Calculated properties

crystal & system & functional & remark & result \\
\hline
Al on In's site near the interface of amorphous Al2O3 on amorphous In3GaZn2O8 & 0.1 Å into the amorphous Al2O3 from interface 1 & HISS & one site in one model; a metastable level in HSE06; involves a charge at which the stack's own anions bond to each other; the same calculation in HSE06 missed its lab check & E(+2/+1) − EV, with EV of amorphous In3GaZn2O8 1.81 eV \\
interstitial In near the interface of amorphous HfO2 on amorphous In3GaZn2O8 & 1.0 Å into the amorphous HfO2 from interface 1, bonded to 4 O at charge +3, bonded to 1 In + 3 O at charge +1 & TASK & one site in one model; a metastable level in HSE06; includes a wider rearrangement of the stack; not converged with the cell's size; the same calculation in HSE06 missed its lab check & E(+3/+2) − EV, with EV of amorphous In3GaZn2O8 1.13 eV; E(+2/+1) − EV, with EV of amorphous In3GaZn2O8 0.63 eV \\